Within DLPNO-CCSD(T)/CBS//B3LYP-D4 plus ωB97M-V/SMD solvation, Si–N bond cleavage by F⁻ in the silicon nitride cluster model Si(NH2)3-NH2 in aqueous solution (associative pathway, 4 additional explicit waters, etchant concentration 1 mol/L) (remark: this method missed its lab check; the change with temperature is unreliable; ωB97M-V's Si-N barriers are far below those from measured etch rates) is found to have a lg(k/s⁻¹) per bond from Eyring theory at 80 °C and c(etchant) = 1 mol/L of 2.7.
Within DD-PBE0 on HSE06 geometries, a H–Ga defect pair (H_i–Ga_Hf) in HZO (HfZrO4) (Pc, no. 7) (polar orthorhombic, layer-by-layer Hf/Zr ordering on (001), defect charge -1, total spin 1/2, defect point group ≈ C1) (remark: this charge is never the stable one) is found to have a total spin-up minus spin-down population of the Ga atoms of 0.31 electrons, a total spin-up minus spin-down population of the H atoms of 0.23 electrons, a total spin-up minus spin-down population of the Hf atoms of 0.03 electrons, a total spin-up minus spin-down population of the O atoms of 0.39 electrons and a total spin-up minus spin-down population of the Zr atoms of 0.05 electrons.
F on O's site next to Ti on Mg's site in MgO (Fm-3m) (charge 0, spin 3/2, about Cs symmetry, nucleus: F with 3 Mg at 2.00 to 2.04 Å and 1 Ti at 2.28 Å, part of the defect, 2.28 Å from the atom with the most spin) was studied in PBEsol on HSE06 geometries, where its spin density integrated over the atom's Voronoi cell equals 0.110 electrons.
A vacancy–Be defect pair (V_As–Be_Ga) in gallium arsenide (GaAs) (spin magnetic moments of 0 and 1 μB in charge states 0 and -1, respectively, metastable in charge state 0) was studied in r²SCAN (remark: one charge is never the lowest (negative U); such values missed their lab check), where its Franck–Condon shift dFC in charge state 0, from the geometry of charge state -1 equals 0.34 eV and its Franck–Condon shift dFC in charge state -1, from the geometry of charge state 0 equals 0.47 eV.
P replacing one Si atom near the interface of the Si4O5N2/Si(001) stack after H addition (7.7 angstroms inside the silicon from interface 1) was studied in HISS (remark: one site in one model; shallow levels aren't counted; its depth differs with its charge), where its equilibrium trap charge state with EF at Ev of Si equals 2 e and its defect charge state with the Fermi level at the Si conduction band edge equals 0.00 e.
A F–Ti defect pair (F_i–Ti_Zr) in monoclinic zirconium dioxide (P2_1/c, no. 14) (in the q = -1 charge state) was studied in r²SCAN (remark: such values missed their lab check, which had only other elements), where its Zr 3d initial-state CLS (binding-energy scale, perfect-crystal reference) of one atom at a distance of 2.2 Å from the defect centre equals 0.22 eV, its Zr 3d initial-state CLS (binding-energy scale, perfect-crystal reference) of one atom at a distance of 2.4 Å from the defect centre equals 0.01 eV and its Zr 3d initial-state CLS (binding-energy scale, perfect-crystal reference) of one atom at a distance of 3.8 Å from the defect centre equals -0.08 eV.
A C–Sn defect pair (C_i–Sn_Si) in silicon (Si) (charge -1, Cs symmetry, local vibrational mode: the 2nd highest of 4 found about its light atoms) was studied in PBEsol at r2SCAN's lattice (remark: the defect has a further local mode, which wasn't calculated), where its harmonic vibrational frequency (64-site supercell, single k-point) equals 826 cm⁻¹.
Within DD-r2SCAN, a W dopant on an Al site (W_Al) in aluminum nitride (AlN) (total magnetic moment 0 μB for q = +3 and 1 μB for q = +2) is found to have a configuration coordinate displacement ΔQ for the +3/+2 transition of 1.44 amu^½ Å and a largest atom displacement on changing charge state, +3/+2 of 0.08 Å.
An ordered monolayer of the alkene C6H12 (C-H* + R-CH=CH2 → C-CH2CH2R*, R = butyl) on diamond(111) with each outermost C atom bearing one H (5.21 molecules/nm², 2 per cell) was studied in r2SCAN+rVV10 on rev-vdW-DF2 geometries (remark: this kind of calculation missed its lab check; such changes were mostly too negative), where its work function change upon coating (vacuum level shift, no band bending) equals -0.42 eV.
FE Hf0.5Zr0.5O2(111) (Pca2_1) between (111)-oriented platinum plates with no voltage across them (6 cation planes thick, ordered alloy, fcc Pt strained to fit the film, abrupt single-domain model, polarization counted from cubic fluorite, polarized from bottom to top, with one O vacancy just under cation plane 3 from the bottom (by its place in the cubic fluorite), on a site that is fourfold in the bulk, one per 45 Å², neutral cell) was studied in r2SCAN+rVV10 (remark: not checked against measurements; an electrode reconstructed), where its distance between the vacant site and its nearest Zr neighbour in the relaxed structure equals 2.32 Å, its distance between the vacant site and its nearest O neighbour in the relaxed structure equals 2.05 Å and its distance between the vacant site and its nearest Hf neighbour in the relaxed structure equals 2.16 Å.
the HF2⁻/NH4⁺ etching of the Si-H bond of the SiH(GeH3)2-H cluster (model for SiGe) in water (3 more waters included explicitly, 1 mol dm⁻³ etchant with its components already associated, proceeds associatively) was studied in ωB97M-V/SMD//B3LYP-D4 (remark: this method missed its lab check), where its ΔE_elec of the reactant complex vs. separated reactants equals -25.4 kJ mol⁻¹, its electronic energy of TS1 (Si–F bond formation and 2 H transfers) relative to the separated reactants equals 19.0 kJ mol⁻¹, its electronic energy of the intermediate adduct with respect to the isolated reactants equals 6.1 kJ mol⁻¹, its relative electronic energy of TS2 (Si–H scission with H transfer, separated reactants = 0) equals 35.8 kJ mol⁻¹ and its product complex (PC) electronic energy relative to infinitely separated reactants equals -81.8 kJ mol⁻¹.
an adsorbed Ag monomer on Cu(110) stretched biaxially by 1.5% was studied in r2SCAN+rVV10 (remark: this method missed its lab check on metal adatoms), where its E_ads (vs. isolated atom, negative = bound) equals -3.124 eV.
Within r2SCAN+rVV10, the reaction Ge-Se + NH3 → Ge-NH2 + H-Se of one molecule with one Ge-Se bond in amorphous-phase GeSe (site selected as typical, Ge–Se distance 2.4 Å, first shell of 4 Se for the attacked Ge and 2 Ge for the leaving Se, Ge–Se–Ge = 98°) (remark: barely checked against measurements; a learned potential made the glass; other bonds change too; probably about 0.2 eV too low, to judge by coupled cluster on molecules; includes the molecule's move from another atom, where it may react more easily; a higher saddle may lie on the way) is found to have an E_act with respect to the molecule's most favorable state next to the bond of 1.44 eV.
H2* → 2 H* on Al/Ir-terminated IrAl(110) at 8.8 Cl nm⁻² precoverage (periodic surface cell of 1.02 square nanometres) was studied in harmonic transition-state theory on rev-vdW-DF2 (remark: this method missed its lab check on clean surfaces' barriers; the surface itself rearranges; the barrier may be too low, as DFT didn't follow the whole path), where its common logarithm of the rate constant of the back reaction in s⁻¹ per site, at 300 °C and unit coverages equals -2.2.
Within r2SCAN on HSE06 geometries, a Pt dopant on a Ga site (Pt_Ga) in gallium nitride (GaN) (charge +2, spin 1/2, about Cs symmetry, nucleus: Pt with 4 N at 1.96 to 1.98 Å, part of the defect and with the most spin) is found to have a spin density integrated over the atom's Voronoi cell of 0.402 electrons.
An O atom (bonded to 2 In and 1 Zn; 2.54 Å from the defect) at interstitial H (charge -1; as H on metal; nearest metals Zn at 1.6 Å, In at 1.9 Å, Zn at 2.7 Å, Zn at 3.0 Å and Zn at 3.1 Å) in a-In-Zn-O (cation ratio In:Zn = 1:3) was studied in HSE06 on r2SCAN geometries (remark: such values missed their lab check; a learned potential made the glass; usually not the lowest form at this charge), where its ¹⁷O C_Q equals 5.33 MHz.
Within rev-vdW-DF2, one helium atom on suspended defect-free monolayer 1H-TaS2 (at the TS for diffusion through the layer) is found to have an aperture widening (mean in-plane retreat of the nearest S atoms from the guest) of 0.26 Å and an aperture widening (mean in-plane retreat of the nearest Ta atoms from the guest) of 0.11 Å.
Within r2SCAN+rVV10, a surface O atom (bonded to 2 Al, and to Al of the adsorbate; accepting an H bond from O; level with the adsorbate-free surface's top heavy atom) beside the adsorbed product of the step O-AlEt2* + O3 → O-AlEt(CH2CH2-OOOH)* (earlier: AlEt3 monomer binds at O-H and loses Et as C2H6) on hydroxylated α-Al2O3(0001), with 15.3 bridging OH per nm² (coverage 0.73 per nm²) (remark: the product may have lower forms) is found to have a minimum O–Al bond length of 1.79 Å, a largest bond length d(O–Al) of 1.89 Å, a substrate–adsorbate bond distance d(O–Al) of 1.81 Å and a hydrogen-bond distance to the H of the donor O–H group of 2.25 Å.
Within r²SCAN, Zr-doped layered hexagonal Al0.75Sc0.25N with charge-compensating cation vacancies (Zr on 6.25%, vacancies on 2.08% of cation sites), layers held flat (lattice-matched in plane to wurtzite (0001), biaxially strained by -2%, one SQS supercell (Al32Sc12Zr3N48)) (remark: not checked against measurements) is found to have an energy relative to the wurtzite film of 328.2 meV per formula unit.
Within PBEsol, wurtzite AlN co-doped with Ga (8.33% of cation sites) and Gd (8.33% of cation sites) (0 GPa, one Al40Ga4Gd4N48 quasirandom supercell, lowest of the unconstrained ferroelectric switching paths found, 48 formula units) (remark: not checked against measurements) is found to have a transition-state energy for polarization switching, relative to the initial polar state of 76.7 meV per formula unit.
Within HSE06 ΔSCF on r2SCAN geometries, an O atom (neighbours Zn at 1.90 Å (which has 3 O), Zn at 1.92 Å (3 O), Zn at 1.98 Å (4 O), Zn at 2.01 Å (4 O); 3.5 Å from the defect) at an O vacancy holding one H (charge +1; as H on metal; the missing O was bonded to 1 In and 3 Zn; nearest metals In at 2.0 Å, Zn at 2.1 Å, Zn at 2.3 Å, Zn at 3.1 Å and Zn at 3.2 Å) in a-In-Zn-O (cation ratio In:Zn = 1:5) (remark: not checked against measurements; a learned potential made the glass; without the cell's charged background, about 0.2 eV higher per unit of positive charge) is found to have an O 1s core-level binding energy shift relative to the O average in the defect-free film of 0.63 eV.
HF attack on an AlF2(H2O)-NHAl(OH)2(H2O) cluster representing AlN with Al–N bond rupture in aqueous medium (3 additional explicit H₂O, etchant at 1 mol L⁻¹, path starting with binding of the new group at the metal center) was studied in PBE0-D3(BJ)/SMD//B3LYP-D4 (remark: this method missed its lab check; includes the metal's uptake of water; the metal may hold too few waters; forms with a further bridge, which can be much lower, were left out), where its ΔG of the reactant complex vs. separated reactants (25 °C) equals -14.7 kJ mol⁻¹, its relative Gibbs energy of TS1 (Al-F formation, 25 °C, separated reactants taken as zero) equals 12.9 kJ mol⁻¹, its G_rel of the intermediate after coordination of a new non-water ligand to the metal and before bond cleavage (25 °C, reference: separated reactants) equals -28.4 kJ mol⁻¹, its Gibbs free energy ΔG at 25 °C of the second transition state, in which the Al–N bond breaks and H is transferred, referenced to infinitely separated reactants equals 10.7 kJ mol⁻¹ and its ΔG of the product complex vs. separated reactants (25 °C) equals -85.6 kJ mol⁻¹.
Within rev-vdW-DF2, atomic H on the Mo/Si-terminated tetragonal MoSi2(110) surface (least strongly bound atom of the H adlayer (9.3 nm⁻², 5 per cell), lowest-energy site, other adatoms remaining on the surface) (remark: metastable, as a structure with two adatoms bonded lies lower) is found to have a largest atomic displacement in the host lattice caused by all the cell's hydrogen atoms together of 0.10 Å and a substrate distortion energy E_dist per cell from all hydrogen atoms combined of 0.16 eV.
Within binary-encounter-Bethe (BEB) theory on G0W0 levels//ωB97X-D3(BJ), gaseous NFCl (name: chlorofluoronitrogen) (remark: not checked against measurements) is found to have an energy of the electron-impact ionisation cross-section maximum of 91 eV.